Calculated properties

1. InP, complex formed by substitutional Sn on the In site and a P vacancy defect, charge +1, spin 1/2, about Cs symmetry, nucleus: In with 4 P at 2.55 to 2.58 Å, 4.22 Å from the atom with the most spin, mean of 2 alike: PBEsol on HSE06 geometries (remark: this charge is never the stable one; the isotropic part lacks core polarization) isotropic ¹¹⁵In hyperfine coupling a 85.7 MHz, axial ¹¹⁵In hyperfine coupling b (A∥ = a + 2b) 4.88 MHz
2. cubic In2O3, substitutional Bi on the In site, charge +1, spin 1/2, on the In site with 6 O at a mean 2.19 Å, about C2 symmetry, nucleus: In with 6 O at 2.13 to 2.22 Å, 3.89 Å from the atom with the most spin, mean of 2 alike: r2SCAN on HSE06 geometries (remark: the isotropic part lacks core polarization) isotropic ¹¹⁵In hyperfine coupling a 23.0 MHz, axial ¹¹⁵In hyperfine coupling b (A∥ = a + 2b) 1.15 MHz
3. InGaZnO4 (P2/m), substitutional Au on the Ga site, Ga and Zn ordered in rows, charge -1, spin 1/2, about Cs symmetry, nucleus: In with 6 O at 2.15 to 2.22 Å, 3.64 Å from the atom with the most spin, mean of 2 alike: PBEsol on HSE06 geometries (remark: the isotropic part lacks core polarization) isotropic ¹¹⁵In hyperfine coupling a -4.68 MHz, axial ¹¹⁵In hyperfine coupling b (A∥ = a + 2b) 0.72 MHz
4. wurtzite GaN (P63mc), In on Ga's site next to Mn on Ga's site, charge -1, spin 5/2, about Cs symmetry, nucleus: In with 4 N at 2.08 to 2.11 Å, part of the defect, 3.21 Å from the atom with the most spin: r2SCAN on HSE06 geometries (remark: the isotropic part lacks core polarization) isotropic ¹¹⁵In hyperfine coupling a 10.4 MHz, axial ¹¹⁵In hyperfine coupling b (A∥ = a + 2b) 0.67 MHz
5. rutile SnO2, complex formed by substitutional In on the Sn site and a H interstitial, charge +1, spin 1/2, about C1 symmetry, nucleus: In with 6 O at 2.06 to 2.31 Å, part of the defect, 2.3 Å from the atom with the most spin: HSE06 (remark: the isotropic part lacks core polarization) isotropic ¹¹⁵In hyperfine coupling a -47.1 MHz, axial ¹¹⁵In hyperfine coupling b (A∥ = a + 2b) -1.77 MHz